Simulation summary

crystal	symmetry	case	functional	remark	result
cubic Ag	No. 225	vacancy-mediated jump of one Si solute atom into an adjacent vacant Ag site, jump vector (0, 0.5, 0.5) in fractional coordinates, jump length 2.9 Å	RPBE + a wind-force scattering model	the same calculation in r2SCAN missed its lab check	wind effective valence times resistivity, K, with the current parallel to the atomic jump (negative sign for a wind force along the electron flow) -605 μΩ cm
orthorhombic YSi	No. 63	migration of a lattice Y atom into a neighboring V_Y site, jump vector (0, 0.28, -0.5) in fractional coordinates, jump length 3.54 Å	LAK + a wind-force scattering model	the same calculation in r2SCAN missed its lab check; its sign is often wrong in transition metals	wind effective valence times resistivity, K, with the current parallel to the atomic jump (negative sign for a wind force along the electron flow) -100 μΩ cm
orthorhombic ZrAl	No. 63	migration of a lattice Al atom into a neighboring V_Al site, jump vector (1, 0, 0) in fractional coordinates, jump length 3.37 Å	RPBE + a wind-force scattering model	the same calculation in r2SCAN missed its lab check; not relaxed in its magnetic state; the calculated sign isn't robust; its sign is often wrong in transition metals	wind effective valence times resistivity, K, with the current parallel to the atomic jump (negative sign for a wind force along the electron flow) 57 μΩ cm
cubic LiAl	No. 227	migration of a lattice Al atom into a neighboring V_Al site, jump vector (-0.25, 0.25, 0.25) in fractional coordinates, jump length 2.75 Å	r2SCAN + a wind-force scattering model	this method missed its lab check; may be far off, as the crystal has few carriers	wind effective valence times resistivity, K, with the current parallel to the atomic jump (negative sign for a wind force along the electron flow) -293 μΩ cm
orthorhombic Al3Ni	No. 62	migration of a lattice Ni atom into a neighboring V_Ni site, jump vector (0.5, 0, -0.39) in fractional coordinates, jump length 3.77 Å	RPBE + a wind-force scattering model	the same calculation in r2SCAN missed its lab check; its sign is often wrong in transition metals; the jump passes through an intermediate minimum	wind effective valence times resistivity, K, with the current parallel to the atomic jump (negative sign for a wind force along the electron flow) -249 μΩ cm
cubic Rh	No. 225	vacancy-mediated jump of one Sb solute atom into an adjacent vacant Rh site, jump vector (0, 0.5, 0.5) in fractional coordinates, jump length 2.69 Å	PBEsol + a wind-force scattering model	the same calculation in r2SCAN missed its lab check; its sign is often wrong in transition metals	wind effective valence times resistivity, K, with the current parallel to the atomic jump (negative sign for a wind force along the electron flow) 85 μΩ cm
cubic Ir	No. 225	vacancy-mediated jump of one Mo solute atom into an adjacent vacant Ir site, jump vector (0, 0.5, 0.5) in fractional coordinates, jump length 2.72 Å	PBEsol + a wind-force scattering model	the same calculation in r2SCAN missed its lab check; not relaxed in its magnetic state; its sign is often wrong in transition metals	wind effective valence times resistivity, K, with the current parallel to the atomic jump (negative sign for a wind force along the electron flow) 186 μΩ cm
hexagonal Ru	No. 194	vacancy-mediated jump of one Mo solute atom into an adjacent vacant Ru site, jump vector (1, 1, 0) in fractional coordinates, jump length 2.7 Å	PBEsol + a wind-force scattering model	the same calculation in r2SCAN missed its lab check; its sign is often wrong in transition metals	wind effective valence times resistivity, K, with the current parallel to the atomic jump (negative sign for a wind force along the electron flow) 156 μΩ cm
tetragonal Mo5Si3	No. 140	migration of a lattice Mo atom into a neighboring V_Mo site, start site Mo 16k, end site Mo 4b, hop length 3.02 Å, fractional (Δx, Δy, Δz) = (0.28, 0.08, 0.25)	RPBE + a wind-force scattering model	the same calculation in r2SCAN missed its lab check; the calculated sign isn't robust; its sign is often wrong in transition metals	wind effective valence times resistivity, K, with the current parallel to the atomic jump (negative sign for a wind force along the electron flow) 45 μΩ cm
cubic AuAl2	No. 225	migration of a lattice Al atom into a neighboring V_Al site, jump vector (0, 0, 0.5) in fractional coordinates, jump length 3.01 Å	r2SCAN + a wind-force scattering model	this method missed its lab check	wind effective valence times resistivity, K, with the current parallel to the atomic jump (negative sign for a wind force along the electron flow) -72 μΩ cm
orthorhombic HfSi2	No. 63	migration of a lattice Si atom into a neighboring V_Si site, Si(4c) → Si(4c) jump between equivalent sites, d = 2.58 Å, fractional displacement (-0.5, 0, -0.5), site with nearest neighbor Si at 2.58 Å	RPBE + a wind-force scattering model	the same calculation in r2SCAN missed its lab check; its sign is often wrong in transition metals	wind effective valence times resistivity, K, with the current parallel to the atomic jump (negative sign for a wind force along the electron flow) -151 μΩ cm
cubic Al2Lu	No. 227	migration of a lattice Lu atom into a neighboring V_Lu site, jump vector (0.25, 0.25, 0.25) in fractional coordinates, jump length 3.34 Å	r2SCAN + a wind-force scattering model	this method missed its lab check; its sign is often wrong in transition metals	wind effective valence times resistivity, K, with the current parallel to the atomic jump (negative sign for a wind force along the electron flow) -290 μΩ cm
OsSi	Pm-3m	jump of one host Os atom into a neighboring Os vacancy, 2.94 Å jump with fractional vector 1, 0, 0	PBEsol + a wind-force scattering model	the same calculation in r2SCAN missed its lab check; the scattering model may not suit this case; its sign is often wrong in transition metals	wind effective valence times resistivity, K, with the current parallel to the atomic jump (negative sign for a wind force along the electron flow) -613 μΩ cm
orthorhombic ZrSi	No. 63	migration of a lattice Zr atom into a neighboring V_Zr site, jump vector (0, 0.29, -0.5) in fractional coordinates, jump length 3.44 Å	r2SCAN + a wind-force scattering model	this method missed its lab check; the calculated sign isn't robust; its sign is often wrong in transition metals	wind effective valence times resistivity, K, with the current parallel to the atomic jump (negative sign for a wind force along the electron flow) 4 μΩ cm; wind-force coefficient for electromigration, K = ρZ*_wind, with j ∥ b (negative = force in the direction of electron flow) 139 μΩ cm; K (= ρ·Z_wind, j ∥ c, negative along the electron flow) -315 μΩ cm
cubic NiSi2	No. 225	migration of a lattice Ni atom into a neighboring V_Ni site, jump vector (0, 0.5, 0.5) in fractional coordinates, jump length 3.81 Å	r2SCAN + a wind-force scattering model	this method missed its lab check; the real crystal may never be dilute in its defects; may depend on the cell's size; its sign is often wrong in transition metals; the jump passes through an intermediate minimum	wind effective valence times resistivity, K, with the current parallel to the atomic jump (negative sign for a wind force along the electron flow) -237 μΩ cm
cubic Al	No. 225	vacancy-mediated jump of one Re solute atom into an adjacent vacant Al site, jump vector (0, 0.5, 0.5) in fractional coordinates, jump length 2.83 Å	RPBE + a wind-force scattering model	the same calculation in r2SCAN missed its lab check; may depend on the cell's size	wind effective valence times resistivity, K, with the current parallel to the atomic jump (negative sign for a wind force along the electron flow) -1542 μΩ cm
trigonal Cu2Al3	No. 164	migration of a lattice Cu atom into a neighboring V_Cu site, jump vector (0.33, 0.67, -0.68) in fractional coordinates, jump length 4.14 Å	RPBE + a wind-force scattering model	the same calculation in r2SCAN missed its lab check; the jump passes through an intermediate minimum	wind effective valence times resistivity, K, with the current parallel to the atomic jump (negative sign for a wind force along the electron flow) -84 μΩ cm
hexagonal Al3Y	No. 194	migration of a lattice Al atom into a neighboring V_Al site, jump vector (-0.43, -0.43, 0) in fractional coordinates, jump length 2.74 Å	LAK + a wind-force scattering model	the same calculation in r2SCAN missed its lab check; its sign is often wrong in transition metals	wind effective valence times resistivity, K, with the current parallel to the atomic jump (negative sign for a wind force along the electron flow) -92 μΩ cm
PtAl2	Fm-3m	jump of one host Al atom into a neighboring Al vacancy, 2.95 Å jump with fractional vector 0, 0, 0.5	LAK + a wind-force scattering model	the same calculation in r2SCAN missed its lab check; its sign is often wrong in transition metals	wind effective valence times resistivity, K, with the current parallel to the atomic jump (negative sign for a wind force along the electron flow) -52 μΩ cm
ZrSi2	Cmcm	jump of one host Si atom into a neighboring Si vacancy, 2.6 Å jump with fractional vector -0.5, 0, -0.5, from the 4c Si site whose nearest neighbor is Si at 2.60 Å to an equivalent one	r2SCAN + a wind-force scattering model	this method missed its lab check; the scattering model may not suit this case; its sign is often wrong in transition metals	wind effective valence times resistivity, K, with the current parallel to the atomic jump (negative sign for a wind force along the electron flow) -213 μΩ cm; electron-wind coefficient K = Z*_wind ρ for current along a (negative for a push along the electron flow) -207 μΩ cm; K (= ρ·Z_wind, j ∥ c, negative along the electron flow) -218 μΩ cm
Ta	Im-3m	jump of one solute Zn atom into a neighboring Ta vacancy, 2.86 Å jump with fractional vector 0.5, 0.5, 0.5	LAK + a wind-force scattering model	the same calculation in r2SCAN missed its lab check; its sign is often wrong in transition metals	wind effective valence times resistivity, K, with the current parallel to the atomic jump (negative sign for a wind force along the electron flow) 47 μΩ cm
tetragonal Ta2Si	No. 140	migration of a lattice Si atom into a neighboring V_Si site, jump vector (0, 0, 0.5) in fractional coordinates, jump length 2.53 Å	RPBE + a wind-force scattering model	the same calculation in r2SCAN missed its lab check; the calculated sign isn't robust; its sign is often wrong in transition metals	wind effective valence times resistivity, K, with the current parallel to the atomic jump (negative sign for a wind force along the electron flow) -4 μΩ cm
cubic Au	No. 225	vacancy-mediated jump of one Si solute atom into an adjacent vacant Au site, jump vector (0, 0.5, 0.5) in fractional coordinates, jump length 2.92 Å	LAK + a wind-force scattering model	the same calculation in r2SCAN missed its lab check; another atom leaves its site on the way	wind effective valence times resistivity, K, with the current parallel to the atomic jump (negative sign for a wind force along the electron flow) -348 μΩ cm
orthorhombic TiSi	No. 62	migration of a lattice Ti atom into a neighboring V_Ti site, jump vector (-0.35, 0.5, 0.26) in fractional coordinates, jump length 3.19 Å	LAK + a wind-force scattering model	the same calculation in r2SCAN missed its lab check; may be far off, as the crystal has few carriers; its sign is often wrong in transition metals	wind effective valence times resistivity, K, with the current parallel to the atomic jump (negative sign for a wind force along the electron flow) -131 μΩ cm
orthorhombic Al6Re	No. 63	migration of a lattice Al atom into a neighboring V_Al site, Al(8e) → equivalent Al(8e), d = 2.66 Å, jump vector (0.35, 0, 0) in units of a, b, c	LAK + a wind-force scattering model	the same calculation in r2SCAN missed its lab check; its sign is often wrong in transition metals	wind effective valence times resistivity, K, with the current parallel to the atomic jump (negative sign for a wind force along the electron flow) 72 μΩ cm
Al3Ta	I4/mmm	jump of one host Al atom into a neighboring Al vacancy, 2.71 Å jump with fractional vector -0.5, -0.5, 0, from the 4d Al site to an equivalent one, D022 structure	RPBE + a wind-force scattering model	the same calculation in r2SCAN missed its lab check; may be far off, as the crystal has few carriers; its sign is often wrong in transition metals	wind effective valence times resistivity, K, with the current parallel to the atomic jump (negative sign for a wind force along the electron flow) -64 μΩ cm
Zr4Al3	P6/mmm	jump of one host Zr atom into a neighboring Zr vacancy, 2.8 Å jump with fractional vector 0, 0, -0.52, from the 2e Zr site to an equivalent one	PBEsol + a wind-force scattering model	the same calculation in r2SCAN missed its lab check; the scattering model may not suit this case; not relaxed in its magnetic state; its sign is often wrong in transition metals	wind effective valence times resistivity, K, with the current parallel to the atomic jump (negative sign for a wind force along the electron flow) -155 μΩ cm
tetragonal W5Si3	No. 140	migration of a lattice W atom into a neighboring V_W site, W(4b) → W(4b) jump between equivalent sites, d = 2.47 Å, fractional displacement (0, 0, -0.5)	r2SCAN + a wind-force scattering model	this method missed its lab check; its sign is often wrong in transition metals	wind effective valence times resistivity, K, with the current parallel to the atomic jump (negative sign for a wind force along the electron flow) -142 μΩ cm
monoclinic CuAl	No. 12	migration of a lattice Al atom into a neighboring V_Al site, Al(4i) → equivalent Al(4i), d = 2.85 Å, jump vector (0.19, -0.5, 0.08) in units of a, b, c, β = 125°, nearest neighbor Cu at 2.43 Å	RPBE + a wind-force scattering model	the same calculation in r2SCAN missed its lab check	wind effective valence times resistivity, K, with the current parallel to the atomic jump (negative sign for a wind force along the electron flow) -88 μΩ cm
cubic RhSi	No. 198	migration of a lattice Rh atom into a neighboring V_Rh site, jump vector (-0.19, -0.31, 0.5) in fractional coordinates, jump length 2.89 Å	LAK + a wind-force scattering model	the same calculation in r2SCAN missed its lab check; may be far off, as the crystal has few carriers; its sign is often wrong in transition metals	wind effective valence times resistivity, K, with the current parallel to the atomic jump (negative sign for a wind force along the electron flow) -190 μΩ cm
orthorhombic LuSi	No. 63	migration of a lattice Si atom into a neighboring V_Si site, jump vector (-1, 0, 0) in fractional coordinates, jump length 4.13 Å	PBEsol + a wind-force scattering model	the same calculation in r2SCAN missed its lab check; its sign is often wrong in transition metals	wind effective valence times resistivity, K, with the current parallel to the atomic jump (negative sign for a wind force along the electron flow) -220 μΩ cm
tetragonal Al3Hf	No. 139	migration of a lattice Al atom into a neighboring V_Al site, 2.77 Å hop from the Al 4d site to a symmetry-equivalent site, Δr = (-0.5, -0.5, 0) in fractional coordinates, D022 phase	r2SCAN + a wind-force scattering model	this method missed its lab check; the scattering model may not suit this case; its sign is often wrong in transition metals	wind effective valence times resistivity, K, with the current parallel to the atomic jump (negative sign for a wind force along the electron flow) -78 μΩ cm